Simulation summary

formula & space group & theory & result \\
\hline
Ta7C3 & C2/m & r²SCAN & mass density 15.10 g/cm³; energy relative to competing phases 40 meV per atom; atomization energy per atom 8.44 eV per atom; D(EF) 0.26 per eV per atom \\
CsRb2LuNb2O8 & P-3m1 & r²SCAN & mass density 4.99 g/cm³; energy relative to competing phases -13 meV per atom; atomization energy per atom 5.85 eV per atom \\